DFT results

1. tetragonal MgHfZrZn (P4mm, #99), (110) face, slab thickness = 4.4 Å: DFT-PBEsol work function 3.7 eV
2. monoclinic Mg₃ZnAl (C2/m, #12), (110) face, slab thickness = 4.2 Å: DFT-HSE06 work function 3.4 eV
3. monoclinic In₄Ga₃BP₈ (P2, #3), V_In⁰ (site 2 of 4), supercell size: 32 atoms, reference: pure elements: r²SCAN+D3(BJ)-ATM formation energy 4.2 eV
4. tetragonal CuZrP₂ (P4/nmm, #129), (100) face, slab thickness = 7.1 Å: BLYP work function 4.1 eV
5. Cr5MoGe2 (P-4m2): DFT-r2SCAN formation energy 0.1 eV/atom
6. orthorhombic Ba₄AsBr₅ (Immm, #71): DFT-PBEsol (remark: doubtful) hole mass (harmonic mean over directions) 2.274 m_e
7. orthorhombic Ba₂SnTeS₆ (Pmn2₁, #31): DFT-r2SCAN (remark: doubtful: it includes the strain energy of another functional's geometry) formation energy -1.1 eV/atom
8. tetragonal La₃Cu₂BiO₈ (P4mm, #99), Co_Cu (site 1 of 2), site fraction 1/4: DFT-r2SCAN (remark: doubtful) spin polarisation near the Fermi level -32.42 %, net spin moment of the cell 2.906 μB
9. cubic copper(I) hexafluoroantimonate (CuSbF₆) (Fm3̄m, #225), Ti_Sb, site fraction 1/4: DFT-r2SCAN density of states within about 0.4 eV of the Fermi level 0.243 states/eV per atom, spin polarisation near the Fermi level -85.54 %, net spin moment of the cell 1 μB, largest spin moment on one atom 0.318 μB
10. PdTe, (11-20) film, about 10 Å thick: DFT-PBEsol work function 4.7 eV
11. ZrAu2Al (Fm-3m), (110) surface, 9.3 Å film: DFT-HSE06 work function 4.5 eV
12. hexagonal BaSrNi₂O₆ (P6̄m2, #187): PBEsol+U theoretical band gap 1.5 eV
13. tetragonal Ti₈Zn (I4/mmm, #139): DFT-r2SCAN lattice constant a 8.725 Å, lattice constant c 3.987 Å, density 4.905 g/cm³, mean distance to the nearest neighbour 2.857 Å, shortest distance between two atoms 2.853 Å
14. orthorhombic Ca₂VO₄ (Pbam, #55), (010) face, slab thickness = 9.2 Å: r²SCAN+D3(BJ)-ATM ionization potential 3.0 eV
15. orthorhombic La₄Ga₃Tl (Pmm2, #25): DFT-r2SCAN lattice constant a 4.354 Å, lattice constant b 4.682 Å, lattice constant c 11.55 Å, density 6.833 g/cm³, mean distance to the nearest neighbour 3.012 Å, mean distance from Tl to its 2 nearest neighbours 2.827 Å
16. tetragonal BaIn₄Ga₃ (P4/mmm, #123), V_Ga⁰ (8-fold site), supercell size: 32 atoms, reference: pure elements: DFT-PBEsol formation energy 0.2 eV
17. orthorhombic In₅Sb₂PS₃ (Pmm2, #25): DFT-r2SCAN onset of strong absorption (10 per μm) 2.132 eV, reflectance at 589 nm 28.98 %, refractive index at 589 nm 3.262, extinction coefficient at 589 nm 0.455, refractive index at 193 nm 1.337, extinction coefficient at 193 nm 2.067
18. tetragonal PtCu₄ (I4/mmm, #139): DFT-r2SCAN density of states within about 0.2 eV of the Fermi level 0.311 states/eV per atom
19. monoclinic La₄GePTe₂ (P2/m, #10), Se_P, site fraction 1/4: DFT-HSE06 density of states within about 0.4 eV of the Fermi level 0.293 states/eV per atom
20. monoclinic MgY₂F₈ (C2/m, #12): WC theoretical smallest direct gap 7.302 eV
21. monoclinic V₉Mo₂ (C2/m, #12), (110) face, slab thickness = 4.0 Å: DFT-HSE06 (remark: doubtful: it includes the strain energy of another functional's geometry) surface energy 2.8 J/m2
22. monoclinic W₉NiSi₆ (C2, #5): DFT-r2SCAN density of states within about 0.4 eV of the Fermi level 0.451 states/eV per atom
23. monoclinic Sb₂AsS₂ (C2/m, #12): r²SCAN+D3(BJ) lattice constant a 10.85 Å, lattice constant b 3.944 Å, lattice constant c 12.50 Å
24. rhombohedral ZrTi₆Sn₂Si₂ (R3m, #160): PET-OMAD-S (machine-learned potential) transverse speed of sound in a polycrystal 2.845 km/s, elastic Debye temperature 368.1 K
25. Ni2ZrGe2 (P4/nmm), (100) surface, 5.7 Å film: r²SCAN+rVV10 surface energy 1.9 J/m2
26. trigonal Ir₂Rh (P3̄m1, #164), (0001) face, slab thickness = 19.8 Å: DFT-PBEsol density of states within about 0.2 eV of the Fermi level 1.154 states/eV per atom
27. orthorhombic TaNbGe (Pnma, #62): DFT-PBEsol elastic Debye temperature 389.4 K
28. trigonal Pb₆SSe₂Te₃ (P3m1, #156), Se_Te⁰ (site 1 of 3), supercell size: 36 atoms, reference: pure elements: optB86b-vdW (remark: doubtful: it includes the strain energy of another functional's geometry) formation energy -0.3 eV
29. NiWO4 (P2/c), Ce substituting for W, 1 in 4: DFT-HSE06 (remark: not the ground state) theoretical widest gap near the Fermi level 0.872 eV, theoretical gap between filled and empty levels 0.000 eV, net spin moment of the cell 6 μB, largest spin moment on one atom 1.685 μB [lab value: undoped NiWO4 (wolframite, P2/c): band gap = 2.97 eV]
30. BaPdZn2 (R3m): HSE12s density of states within about 0.2 eV of the Fermi level 0.520 states/eV per atom, mean Fermi velocity 6.022 10⁵ m/s
31. rhombohedral LiRhF₆ (R3̄, #148), Fe_Rh, site fraction 1/4: DFT-PBEsol (remark: doubtful: two programs disagree under PBEsol) substitution energy -1.9 eV
32. tetragonal MnFeCoPd (P4mm, #99): BLYP density of states within about 0.2 eV of the Fermi level 1.281 states/eV per atom, mean Fermi velocity 2.068 10⁵ m/s, spin polarisation near the Fermi level 26.91 %, largest spin moment on one atom 2.735 μB